Computed values

| crystal | space group | system | functional | remark | result |
|---|---|---|---|---|---|
| PbZrO3 | Pbam | Mg on Pb's site, on the 4g site with 4 O neighbours at a mean 2.50 Å | DFT-HSE06 | - | d<sub>NN</sub>(Mg–O) at q = +2 2.00 Å; Mg displacement from the ideal lattice site, charge state +2 0.51 Å; d<sub>NN</sub>(Mg–O) at q = 0 1.99 Å; Mg displacement from the ideal lattice site, charge state 0 0.53 Å; d<sub>NN</sub>(Mg–O) at q = -2 2.03 Å; Mg displacement from the ideal lattice site, charge state -2 0.53 Å |
| zircon-type hafnium orthosilicate | - | magnesium interstitial (Mg<sub>i</sub>) | DD-RSH-CAM | this charge state isn't settled | d<sub>NN</sub>(Mg–O) at q = -2 1.98 Å; d<sub>NN</sub>(Mg–O) at q = -3 1.98 Å |
| rutile germania | - | germanium-site magnesium (Mg<sub>Ge</sub>) | DD-RSH-CAM | - | d<sub>NN</sub>(Mg–O) at q = 0 1.98 Å; Mg displacement from the ideal lattice site, charge state 0 0.00 Å; d<sub>NN</sub>(Mg–O) at q = -1 1.94 Å; Mg displacement from the ideal lattice site, charge state -1 0.08 Å; d<sub>NN</sub>(Mg–O) at q = -2 1.99 Å; Mg displacement from the ideal lattice site, charge state -2 0.00 Å |
| cubic STO | - | magnesium interstitial (Mg<sub>i</sub>) | DD-RSH-CAM | - | d<sub>NN</sub>(Mg–O) at q = +2 1.90 Å; d<sub>NN</sub>(Mg–O) at q = +1 1.90 Å |
| ferroelectric LiNbO3 | R3c | Mg on Nb's site | DFT-HSE06 | this charge state isn't settled | d<sub>NN</sub>(Mg–O) at q = +3 1.88 Å; Mg displacement from the ideal lattice site, charge state +3 0.69 Å |
| hafnia (HfO<sub>2</sub>) | P4<sub>2</sub>/nmc, no. 137 | magnesium interstitial (Mg<sub>i</sub>) | DD-RSH-CAM | this charge state isn't settled | d<sub>NN</sub>(Mg–O) at q = +2 1.98 Å; d<sub>NN</sub>(Mg–O) at q = 0 1.95 Å |
| tungsten(VI) oxide (WO<sub>3</sub>) | P2<sub>1</sub>/c, no. 14 | tungsten-site magnesium (Mg<sub>W</sub>) | DD-RSH-CAM | this charge state isn't settled | d<sub>NN</sub>(Mg–O) at q = -1 1.89 Å; Mg displacement from the ideal lattice site, charge state -1 0.47 Å; d<sub>NN</sub>(Mg–O) at q = -4 1.97 Å; Mg displacement from the ideal lattice site, charge state -4 0.09 Å |
| wurtzite zinc(II) oxide | P6<sub>3</sub>mc, no. 186 | magnesium interstitial (Mg<sub>i</sub>) | DFT-HSE06 | - | d<sub>NN</sub>(Mg–O) at q = +2 1.93 Å |
| bixbyite indium(III) oxide | - | indium-site magnesium (Mg<sub>In</sub>), on the 24d site with 6 O neighbours at a mean 2.19 Å | DFT-r2SCAN | this charge state isn't settled | d<sub>NN</sub>(Mg–O) at q = +1 2.05 Å; Mg displacement from the ideal lattice site, charge state +1 0.22 Å; d<sub>NN</sub>(Mg–O) at q = -1 2.08 Å; Mg displacement from the ideal lattice site, charge state -1 0.01 Å |